binary-encounter-Bethe (BEB) theory on Hartree-Fock orbitals with an ωB97M-V threshold gives gaseous TaCpCl4 (name: tetrachloro(cyclopentadienyl)tantalum) (remark: not checked against measurements; Hartree-Fock's electronic state may differ from DFT's) a 12 eV total electron ionisation (EI) cross-section of 0.730 Å², a 15 eV total electron ionisation (EI) cross-section of 3.45 Å², a 20 eV total electron ionisation (EI) cross-section of 9.39 Å², a 30 eV total electron ionisation (EI) cross-section of 17.7 Å², a 50 eV total electron ionisation (EI) cross-section of 24.5 Å² and a 70 eV total electron ionisation (EI) cross-section of 25.9 Å². binary-encounter-Bethe (BEB) theory on Hartree-Fock orbitals with an ωB97M-V threshold gives gaseous B(vinyl)Cl2 (name: dichloro(vinyl)borane) (remark: not checked against measurements) a 12 eV total electron ionisation (EI) cross-section of 0.162 Å², a 15 eV total electron ionisation (EI) cross-section of 1.29 Å², a 20 eV total electron ionisation (EI) cross-section of 4.05 Å², a 30 eV total electron ionisation (EI) cross-section of 8.09 Å², a 50 eV total electron ionisation (EI) cross-section of 11.5 Å² and a 70 eV total electron ionisation (EI) cross-section of 12.1 Å². binary-encounter-Bethe (BEB) theory on Hartree-Fock orbitals with an ωB97M-V threshold gives gaseous CMe4 (name: neopentane) (remark: not checked against measurements) a 12 eV total electron ionisation (EI) cross-section of 0.267 Å², a 15 eV total electron ionisation (EI) cross-section of 1.41 Å², a 20 eV total electron ionisation (EI) cross-section of 4.54 Å², a 30 eV total electron ionisation (EI) cross-section of 9.25 Å², a 50 eV total electron ionisation (EI) cross-section of 13.2 Å² and a 70 eV total electron ionisation (EI) cross-section of 14.0 Å². binary-encounter-Bethe (BEB) theory on Hartree-Fock orbitals with an ωB97M-V threshold gives gaseous RhH2F (name: fluorodihydridorhodium) (remark: not checked against measurements; Hartree-Fock's electronic state may differ from DFT's; a species has a lower, rearranged form) a 12 eV total electron ionisation (EI) cross-section of 0.149 Å², a 15 eV total electron ionisation (EI) cross-section of 0.677 Å², a 20 eV total electron ionisation (EI) cross-section of 2.17 Å², a 30 eV total electron ionisation (EI) cross-section of 4.36 Å², a 50 eV total electron ionisation (EI) cross-section of 6.27 Å² and a 70 eV total electron ionisation (EI) cross-section of 6.88 Å². binary-encounter-Bethe (BEB) theory on Hartree-Fock orbitals with an ωB97M-V threshold predicts that gaseous 2-C4F8 (name: (E)-octafluoro-2-butene) (remark: not checked against measurements) has a 12 eV total electron ionisation (EI) cross-section of 0.0456 Å², a 15 eV total electron ionisation (EI) cross-section of 0.274 Å², a 20 eV total electron ionisation (EI) cross-section of 0.858 Å², a 30 eV total electron ionisation (EI) cross-section of 4.16 Å², a 50 eV total electron ionisation (EI) cross-section of 8.79 Å² and a 70 eV total electron ionisation (EI) cross-section of 11.0 Å². binary-encounter-Bethe (BEB) theory on Hartree-Fock orbitals with an ωB97M-V threshold predicts that gaseous GaCl3(NMe3) (name: trichloro(trimethylamine)gallium) (remark: not checked against measurements) has a 12 eV total electron ionisation (EI) cross-section of 0.156 Å², a 15 eV total electron ionisation (EI) cross-section of 2.18 Å², a 20 eV total electron ionisation (EI) cross-section of 6.82 Å², a 30 eV total electron ionisation (EI) cross-section of 13.8 Å², a 50 eV total electron ionisation (EI) cross-section of 19.8 Å² and a 70 eV total electron ionisation (EI) cross-section of 21.1 Å². binary-encounter-Bethe (BEB) theory on Hartree-Fock orbitals with an ωB97M-V threshold predicts that gaseous C2H4 (name: ethylene) (remark: not checked against measurements) has a 12 eV total electron ionisation (EI) cross-section of 0.195 Å², a 15 eV total electron ionisation (EI) cross-section of 0.661 Å², a 20 eV total electron ionisation (EI) cross-section of 1.71 Å², a 30 eV total electron ionisation (EI) cross-section of 3.40 Å², a 50 eV total electron ionisation (EI) cross-section of 4.83 Å² and a 70 eV total electron ionisation (EI) cross-section of 5.13 Å². binary-encounter-Bethe (BEB) theory on Hartree-Fock orbitals with an ωB97M-V threshold gives gaseous AlMe2F (name: fluorodimethylaluminium) (remark: not checked against measurements) a 12 eV total electron ionisation (EI) cross-section of 0.230 Å², a 15 eV total electron ionisation (EI) cross-section of 0.795 Å², a 20 eV total electron ionisation (EI) cross-section of 2.94 Å², a 30 eV total electron ionisation (EI) cross-section of 6.09 Å², a 50 eV total electron ionisation (EI) cross-section of 8.74 Å² and a 70 eV total electron ionisation (EI) cross-section of 9.36 Å². binary-encounter-Bethe (BEB) theory on Hartree-Fock orbitals with an ωB97M-V threshold predicts that gaseous WSCl4 (name: tetrachlorosulfidotungsten) (remark: not checked against measurements; Hartree-Fock's electronic state may differ from DFT's) has a 12 eV total electron ionisation (EI) cross-section of 0.314 Å², a 15 eV total electron ionisation (EI) cross-section of 2.12 Å², a 20 eV total electron ionisation (EI) cross-section of 6.89 Å², a 30 eV total electron ionisation (EI) cross-section of 13.1 Å², a 50 eV total electron ionisation (EI) cross-section of 18.1 Å² and a 70 eV total electron ionisation (EI) cross-section of 19.0 Å². binary-encounter-Bethe (BEB) theory on Hartree-Fock orbitals with an ωB97M-V threshold predicts that gaseous TeCl4 (name: tellurium tetrachloride) (remark: not checked against measurements) has a 12 eV total electron ionisation (EI) cross-section of 0.236 Å², a 15 eV total electron ionisation (EI) cross-section of 1.90 Å², a 20 eV total electron ionisation (EI) cross-section of 5.89 Å², a 30 eV total electron ionisation (EI) cross-section of 11.2 Å², a 50 eV total electron ionisation (EI) cross-section of 15.4 Å² and a 70 eV total electron ionisation (EI) cross-section of 16.1 Å². binary-encounter-Bethe (BEB) theory on Hartree-Fock orbitals with an ωB97M-V threshold gives gaseous SiH3(OH) (name: silanol) (remark: not checked against measurements) a 12 eV total electron ionisation (EI) cross-section of 0.0531 Å², a 15 eV total electron ionisation (EI) cross-section of 0.541 Å², a 20 eV total electron ionisation (EI) cross-section of 1.82 Å², a 30 eV total electron ionisation (EI) cross-section of 3.80 Å², a 50 eV total electron ionisation (EI) cross-section of 5.39 Å² and a 70 eV total electron ionisation (EI) cross-section of 5.75 Å². binary-encounter-Bethe (BEB) theory on Hartree-Fock orbitals with an ωB97M-V threshold gives gaseous LaCl2(OMe) (name: dichloro(methoxo)lanthanum) (remark: not checked against measurements; Hartree-Fock's electronic state may differ from DFT's) a 12 eV total electron ionisation (EI) cross-section of 0.307 Å², a 15 eV total electron ionisation (EI) cross-section of 2.50 Å², a 20 eV total electron ionisation (EI) cross-section of 6.05 Å², a 30 eV total electron ionisation (EI) cross-section of 10.7 Å², a 50 eV total electron ionisation (EI) cross-section of 14.7 Å² and a 70 eV total electron ionisation (EI) cross-section of 15.6 Å². binary-encounter-Bethe (BEB) theory on Hartree-Fock orbitals with an ωB97M-V threshold gives gaseous TaF5(thf) (name: pentafluoro(tetrahydrofuran)tantalum) (remark: not checked against measurements; Hartree-Fock's electronic state may differ from DFT's) a 12 eV total electron ionisation (EI) cross-section of 0.0443 Å², a 15 eV total electron ionisation (EI) cross-section of 0.369 Å², a 20 eV total electron ionisation (EI) cross-section of 2.49 Å², a 30 eV total electron ionisation (EI) cross-section of 8.18 Å², a 50 eV total electron ionisation (EI) cross-section of 14.3 Å² and a 70 eV total electron ionisation (EI) cross-section of 16.7 Å². binary-encounter-Bethe (BEB) theory on Hartree-Fock orbitals with an ωB97M-V threshold predicts that gaseous OsOF2 (name: difluorooxoosmium) (remark: not checked against measurements; Hartree-Fock's electronic state may differ from DFT's) has a 12 eV total electron ionisation (EI) cross-section of 0.186 Å², a 15 eV total electron ionisation (EI) cross-section of 0.599 Å², a 20 eV total electron ionisation (EI) cross-section of 1.54 Å², a 30 eV total electron ionisation (EI) cross-section of 3.86 Å², a 50 eV total electron ionisation (EI) cross-section of 6.18 Å² and a 70 eV total electron ionisation (EI) cross-section of 7.08 Å². binary-encounter-Bethe (BEB) theory on Hartree-Fock orbitals with an ωB97M-V threshold predicts that gaseous TaF5(PH3) (name: pentafluoro(phosphine)tantalum) (remark: not checked against measurements; Hartree-Fock's electronic state may differ from DFT's) has a 12 eV total electron ionisation (EI) cross-section of 0.000309 Å², a 15 eV total electron ionisation (EI) cross-section of 0.282 Å², a 20 eV total electron ionisation (EI) cross-section of 1.53 Å², a 30 eV total electron ionisation (EI) cross-section of 5.31 Å², a 50 eV total electron ionisation (EI) cross-section of 9.23 Å² and a 70 eV total electron ionisation (EI) cross-section of 10.8 Å². binary-encounter-Bethe (BEB) theory on Hartree-Fock orbitals with an ωB97M-V threshold gives gaseous CuO2 (name: copper dioxide) (remark: not checked against measurements; its ionization threshold is unsure; Hartree-Fock's electronic state may differ from DFT's; a ground state's spin is unsure) a 12 eV total electron ionisation (EI) cross-section of 0.0839 Å², a 15 eV total electron ionisation (EI) cross-section of 0.382 Å², a 20 eV total electron ionisation (EI) cross-section of 1.28 Å², a 30 eV total electron ionisation (EI) cross-section of 2.82 Å², a 50 eV total electron ionisation (EI) cross-section of 4.47 Å² and a 70 eV total electron ionisation (EI) cross-section of 5.14 Å². binary-encounter-Bethe (BEB) theory on Hartree-Fock orbitals with an ωB97M-V threshold predicts that gaseous Si(iPr)F3 (name: trifluoro(isopropyl)silane) (remark: not checked against measurements) has a 12 eV total electron ionisation (EI) cross-section of 0.0595 Å², a 15 eV total electron ionisation (EI) cross-section of 0.509 Å², a 20 eV total electron ionisation (EI) cross-section of 2.35 Å², a 30 eV total electron ionisation (EI) cross-section of 6.42 Å², a 50 eV total electron ionisation (EI) cross-section of 10.5 Å² and a 70 eV total electron ionisation (EI) cross-section of 11.9 Å². binary-encounter-Bethe (BEB) theory on Hartree-Fock orbitals with an ωB97M-V threshold gives gaseous YCl3(PH3) (name: trichloro(phosphine)yttrium) (remark: not checked against measurements; Hartree-Fock's electronic state may differ from DFT's) a 12 eV total electron ionisation (EI) cross-section of 0.235 Å², a 15 eV total electron ionisation (EI) cross-section of 2.72 Å², a 20 eV total electron ionisation (EI) cross-section of 7.28 Å², a 30 eV total electron ionisation (EI) cross-section of 12.9 Å², a 50 eV total electron ionisation (EI) cross-section of 17.1 Å² and a 70 eV total electron ionisation (EI) cross-section of 17.8 Å². binary-encounter-Bethe (BEB) theory on Hartree-Fock orbitals with an ωB97M-V threshold gives gaseous S(O)H2 (name: dihydridooxosulfur) (remark: not checked against measurements) a 12 eV total electron ionisation (EI) cross-section of 0.193 Å², a 15 eV total electron ionisation (EI) cross-section of 0.664 Å², a 20 eV total electron ionisation (EI) cross-section of 1.67 Å², a 30 eV total electron ionisation (EI) cross-section of 3.36 Å², a 50 eV total electron ionisation (EI) cross-section of 4.89 Å² and a 70 eV total electron ionisation (EI) cross-section of 5.31 Å². binary-encounter-Bethe (BEB) theory on Hartree-Fock orbitals with an ωB97M-V threshold gives gaseous OCH2CF3 (name: 2,2,2-trifluoroethoxyl radical) (remark: not checked against measurements) a 12 eV total electron ionisation (EI) cross-section of 0.0131 Å², a 15 eV total electron ionisation (EI) cross-section of 0.123 Å², a 20 eV total electron ionisation (EI) cross-section of 0.715 Å², a 30 eV total electron ionisation (EI) cross-section of 2.90 Å², a 50 eV total electron ionisation (EI) cross-section of 5.61 Å² and a 70 eV total electron ionisation (EI) cross-section of 6.82 Å². binary-encounter-Bethe (BEB) theory on Hartree-Fock orbitals with an ωB97M-V threshold predicts that gaseous [GaH3]2 (name: gallium trihydride dimer) (remark: not checked against measurements) has a 12 eV total electron ionisation (EI) cross-section of 0.107 Å², a 15 eV total electron ionisation (EI) cross-section of 1.23 Å², a 20 eV total electron ionisation (EI) cross-section of 3.23 Å², a 30 eV total electron ionisation (EI) cross-section of 5.83 Å², a 50 eV total electron ionisation (EI) cross-section of 7.75 Å² and a 70 eV total electron ionisation (EI) cross-section of 8.09 Å². binary-encounter-Bethe (BEB) theory on Hartree-Fock orbitals with an ωB97M-V threshold predicts that gaseous TaCl4(dmae) (name: tetrachloro(2-dimethylaminoethoxo)tantalum) (remark: not checked against measurements; Hartree-Fock's electronic state may differ from DFT's) has a 12 eV total electron ionisation (EI) cross-section of 0.263 Å², a 15 eV total electron ionisation (EI) cross-section of 2.65 Å², a 20 eV total electron ionisation (EI) cross-section of 8.89 Å², a 30 eV total electron ionisation (EI) cross-section of 18.2 Å², a 50 eV total electron ionisation (EI) cross-section of 26.4 Å² and a 70 eV total electron ionisation (EI) cross-section of 28.4 Å². binary-encounter-Bethe (BEB) theory on Hartree-Fock orbitals with an ωB97M-V threshold predicts that gaseous AlF3(PMe3) (name: trifluoro(trimethylphosphine)aluminium) (remark: not checked against measurements) has a 12 eV total electron ionisation (EI) cross-section of 0.163 Å², a 15 eV total electron ionisation (EI) cross-section of 0.639 Å², a 20 eV total electron ionisation (EI) cross-section of 3.23 Å², a 30 eV total electron ionisation (EI) cross-section of 8.45 Å², a 50 eV total electron ionisation (EI) cross-section of 13.5 Å² and a 70 eV total electron ionisation (EI) cross-section of 15.1 Å². binary-encounter-Bethe (BEB) theory on Hartree-Fock orbitals with an ωB97M-V threshold gives gaseous TiCl(OMe)3 (name: chlorotrimethoxotitanium) (remark: not checked against measurements; Hartree-Fock's electronic state may differ from DFT's) a 12 eV total electron ionisation (EI) cross-section of 0.403 Å², a 15 eV total electron ionisation (EI) cross-section of 1.96 Å², a 20 eV total electron ionisation (EI) cross-section of 5.55 Å², a 30 eV total electron ionisation (EI) cross-section of 11.5 Å², a 50 eV total electron ionisation (EI) cross-section of 17.0 Å² and a 70 eV total electron ionisation (EI) cross-section of 18.5 Å². binary-encounter-Bethe (BEB) theory on Hartree-Fock orbitals with an ωB97M-V threshold predicts that gaseous PdOCl (name: chlorooxopalladium) (remark: not checked against measurements; its ionization threshold is unsure; Hartree-Fock's electronic state may differ from DFT's) has a 12 eV total electron ionisation (EI) cross-section of 0.327 Å², a 15 eV total electron ionisation (EI) cross-section of 1.38 Å², a 20 eV total electron ionisation (EI) cross-section of 3.39 Å², a 30 eV total electron ionisation (EI) cross-section of 6.15 Å², a 50 eV total electron ionisation (EI) cross-section of 8.54 Å² and a 70 eV total electron ionisation (EI) cross-section of 9.15 Å². binary-encounter-Bethe (BEB) theory on Hartree-Fock orbitals with an ωB97M-V threshold predicts that gaseous GaMe2F (name: fluorodimethylgallium) (remark: not checked against measurements) has a 12 eV total electron ionisation (EI) cross-section of 0.189 Å², a 15 eV total electron ionisation (EI) cross-section of 0.615 Å², a 20 eV total electron ionisation (EI) cross-section of 2.56 Å², a 30 eV total electron ionisation (EI) cross-section of 5.54 Å², a 50 eV total electron ionisation (EI) cross-section of 8.33 Å² and a 70 eV total electron ionisation (EI) cross-section of 9.17 Å². binary-encounter-Bethe (BEB) theory on Hartree-Fock orbitals with an ωB97M-V threshold gives gaseous Ga(OSiH3) (name: (siloxo)gallium) (remark: not checked against measurements) a 12 eV total electron ionisation (EI) cross-section of 0.292 Å², a 15 eV total electron ionisation (EI) cross-section of 1.31 Å², a 20 eV total electron ionisation (EI) cross-section of 3.23 Å², a 30 eV total electron ionisation (EI) cross-section of 5.83 Å², a 50 eV total electron ionisation (EI) cross-section of 7.85 Å² and a 70 eV total electron ionisation (EI) cross-section of 8.28 Å². binary-encounter-Bethe (BEB) theory on Hartree-Fock orbitals with an ωB97M-V threshold gives gaseous TeOBr2 (name: dibromooxotellurium) (remark: not checked against measurements) a 12 eV total electron ionisation (EI) cross-section of 0.282 Å², a 15 eV total electron ionisation (EI) cross-section of 1.94 Å², a 20 eV total electron ionisation (EI) cross-section of 5.10 Å², a 30 eV total electron ionisation (EI) cross-section of 9.08 Å², a 50 eV total electron ionisation (EI) cross-section of 12.2 Å² and a 70 eV total electron ionisation (EI) cross-section of 12.7 Å². binary-encounter-Bethe (BEB) theory on Hartree-Fock orbitals with an ωB97M-V threshold gives gaseous InCl3 (name: indium trichloride) (remark: not checked against measurements) a 12 eV total electron ionisation (EI) cross-section of 0.0268 Å², a 15 eV total electron ionisation (EI) cross-section of 1.50 Å², a 20 eV total electron ionisation (EI) cross-section of 4.69 Å², a 30 eV total electron ionisation (EI) cross-section of 8.62 Å², a 50 eV total electron ionisation (EI) cross-section of 11.9 Å² and a 70 eV total electron ionisation (EI) cross-section of 12.6 Å². binary-encounter-Bethe (BEB) theory on Hartree-Fock orbitals with an ωB97M-V threshold gives gaseous HNCO (name: isocyanic acid) (remark: not checked against measurements) a 12 eV total electron ionisation (EI) cross-section of 0.0210 Å², a 15 eV total electron ionisation (EI) cross-section of 0.322 Å², a 20 eV total electron ionisation (EI) cross-section of 0.987 Å², a 30 eV total electron ionisation (EI) cross-section of 2.42 Å², a 50 eV total electron ionisation (EI) cross-section of 3.88 Å² and a 70 eV total electron ionisation (EI) cross-section of 4.40 Å². binary-encounter-Bethe (BEB) theory on Hartree-Fock orbitals with an ωB97M-V threshold predicts that gaseous SiCl3(O2CH) (name: trichloro(formato)silane) (remark: not checked against measurements) has a 12 eV total electron ionisation (EI) cross-section of 0.0625 Å², a 15 eV total electron ionisation (EI) cross-section of 0.970 Å², a 20 eV total electron ionisation (EI) cross-section of 4.06 Å², a 30 eV total electron ionisation (EI) cross-section of 9.03 Å², a 50 eV total electron ionisation (EI) cross-section of 13.6 Å² and a 70 eV total electron ionisation (EI) cross-section of 14.8 Å². binary-encounter-Bethe (BEB) theory on Hartree-Fock orbitals with an ωB97M-V threshold predicts that gaseous BCl3(NMe3) (name: trichloro(trimethylamine)boron) (remark: not checked against measurements) has a 12 eV total electron ionisation (EI) cross-section of 0.400 Å², a 15 eV total electron ionisation (EI) cross-section of 2.34 Å², a 20 eV total electron ionisation (EI) cross-section of 6.87 Å², a 30 eV total electron ionisation (EI) cross-section of 13.7 Å², a 50 eV total electron ionisation (EI) cross-section of 19.6 Å² and a 70 eV total electron ionisation (EI) cross-section of 20.9 Å².